formula & case & method & remark & result \\
\hline
a Si dangling bond (backed by three N) with P in place of the Si near the interface of Si3N4 on the polar faces of Al0.25Ga0.75N & 5.1 Å into the amorphous Si3N4 from interface 2, the N face, (000-1), of Al0.25Ga0.75N against Si3N4 & HISS & one site in one model; the defect moves or rebonds away from this site; the same calculation in HSE06 missed its lab check & transition level above valence band of Al0.25Ga0.75N (+2/0) 1.70 eV \\
V_Ga near the interface of SiO2 on polar Al0.25Ga0.75N surfaces & depth 1.2 Å in Al0.25Ga0.75N, interface 2 = N-polar (000-1) Al0.25Ga0.75N meeting SiO2, 4 N nearest neighbours & HISS & one site in one model; the defect moves or rebonds away from this site; includes a wider rearrangement of the stack; not converged with the cell's size; the same calculation in HSE06 missed its lab check & transition level above valence band of Al0.25Ga0.75N (+4/+3) 0.57 eV; transition level above valence band of Al0.25Ga0.75N (+3/+2) 1.18 eV; transition level above valence band of Al0.25Ga0.75N (+1/-2) 2.34 eV \\
N vacancy with added H near the Al2O3/Al0.25Ga0.75N(0001) interface & d = 1.5 Å into Al0.25Ga0.75N, interface 1: Ga-polar Al0.25Ga0.75N(0001)/Al2O3 & TASK & one site in one model; includes a wider rearrangement of the stack; its depth differs with its charge; the same calculation in HSE06 missed its lab check & transition level above valence band of Al0.25Ga0.75N (0/-2) 3.40 eV \\